Computed values

the reaction CH2NH2* → CH2NH* + H* on Ni/Si-terminated NiSi(010) (axes b < a < c)
functional: optB88-vdW//rev-vdW-DF2
remark: the same calculation in rev-vdW-DF2 missed its lab check
transition-state energy relative to the adsorbed reactant: 0.92 eV

reaction Ru(CH2CHCHCH2)(PhEt)* → Ru(CH2CHCHCH)(PhEt)* + H* on Ru(0001) precovered with 7.5 CO per nm², 1.59 nm² cell, PhEt: ethylbenzene
functional: r²SCAN+rVV10//rev-vdW-DF2
remark: the same calculation in rev-vdW-DF2 missed its lab check on clean surfaces' barriers; an adsorbate's ring lies on the surface, and has nearly left its metal; an adsorbed state may be short-lived
transition-state energy relative to the adsorbed reactant: 0.54 eV

surface reaction Al(CH3)3Cl* → Al(CH3)3* + Cl* over θ-CuAl2(101) (Al/Cu termination)
functional: r²SCAN+rVV10//rev-vdW-DF2
remark: the same calculation in rev-vdW-DF2 missed its lab check; only an estimate, as no saddle converged
transition-state energy relative to the adsorbed reactant: 0.17 eV

bond-breaking step that turns adsorbed SiCl3CH3 into adsorbed SiCl2CH3 plus chlorine adatom on Co/Si-terminated CoSi2(110)
functional: rev-vdW-DF2
remark: this method missed its lab check
transition-state energy relative to the adsorbed reactant: 0.60 eV
transition-state energy referenced to the vapor-phase reactant: 0.12 eV

reaction Ir(MeCp)(chd)* → Ir(chd)* + (MeCp)* on Ir(211) precovered with 7.7 NH per nm², 1.82 nm² cell, chd: 1,3-cyclohexadiene
functional: RPBE//rev-vdW-DF2
remark: an adsorbate's ring lies on the surface, and has nearly left its metal; the barrier may be far too high, as the path may not begin at the reactant's lowest pose; the reactant is unbound in this method, so this means little
transition-state energy relative to the adsorbed reactant: 1.18 eV

CCHCH2CHCCH2CH2CO(a) → CCHCH2CHCCHCH2CO(a) + H(a) on the Pt(111) facet
functional: optB88-vdW//rev-vdW-DF2
remark: the same calculation in rev-vdW-DF2 missed its lab check
transition-state energy relative to the adsorbed reactant: 1.14 eV

reaction Ni(CH2CHCH2)(Cp)* → Ni(CH2CHCH2)* + (Cp)* on Si-terminated NiSi2(111) precovered with 15.6 Ni per nm², supercell area of 1.15 nm²
functional: rev-vdW-DF2
remark: this method missed its lab check on clean surfaces' barriers; close to its periodic image, so may depend on the cell's size
transition-state energy relative to the adsorbed reactant: 0.16 eV
transition-state energy referenced to the vapor-phase reactant: -2.31 eV

AlI dissociation (AlI* → Al* + I*) on RhAl(110), Al/Rh terminated, at an O precoverage of 8.9 per nm², supercell area of 1.01 nm²
functional: optB88-vdW//rev-vdW-DF2
remark: the same calculation in rev-vdW-DF2 missed its lab check on clean surfaces' barriers; the surface itself rearranges; may include a further rebuilding of the surface
transition-state energy relative to the adsorbed reactant: 0.86 eV
reverse activation energy relative to the separately adsorbed products: 0.71 eV
E_TS(covered) − E_TS(clean), both relative to the gas phase: -0.68 eV

reaction Ti(N(CH3)2)3(Cp)* → Ti(CH3NCH2)(N(CH3)2)2(Cp)* + H* on Si-terminated C54-TiSi2(111) precovered with 17.6 Ti per nm², supercell area of 1.82 nm²
functional: optB88-vdW//rev-vdW-DF2
remark: the same calculation in rev-vdW-DF2 missed its lab check on clean surfaces' barriers; the program warned about an electronic state; an adsorbed state may be short-lived
transition-state energy relative to the adsorbed reactant: 0.39 eV

surface reaction SiH2I2_ad → SiH2I_ad + I_ad on Si-terminated Mo3Si(110) in the presence of 17.0 coadsorbed O per nm², supercell area of 1.35 nm²
functional: RPBE//rev-vdW-DF2
remark: the surface itself rearranges; the layer rearranges into a lower form than its reference; it may split as it lands; the layer has a lower arrangement that the search missed; counts from the reactant's rearranged layer; the top may be too high, as its layer is in a higher form than the reactant's; the search may have missed a lower arrangement of the layer; may include a further rebuilding of the surface; only an estimate, as no saddle converged
transition-state energy relative to the adsorbed reactant: 1.69 eV

elementary step *CH2CCH2 → *CH2CCH + *H on tetragonal-phase MoSi2(110) with mixed Mo/Si termination
functional: optB88-vdW//rev-vdW-DF2
remark: the same calculation in rev-vdW-DF2 missed its lab check
transition-state energy relative to the adsorbed reactant: 0.61 eV
transition-state energy referenced to the vapor-phase reactant: -1.71 eV

the reaction SiHCl3* → SiHCl2* + Cl* on Si-terminated NbSi2(10-12) precovered with 9.1 Cl per nm², 1.53 nm² cell
functional: r²SCAN+rVV10//rev-vdW-DF2
remark: the same calculation in rev-vdW-DF2 missed its lab check on clean surfaces' barriers; the surface itself rearranges; the layer rearranges into a lower form than its reference; an adsorbed state may be short-lived; the layer has a lower arrangement that the search missed; counts from the reactant's rearranged layer; the top may be too high, as its layer is in a higher form than the reactant's; the search may have missed a lower arrangement of the layer; may include a further rebuilding of the surface
transition-state energy relative to the adsorbed reactant: 2.22 eV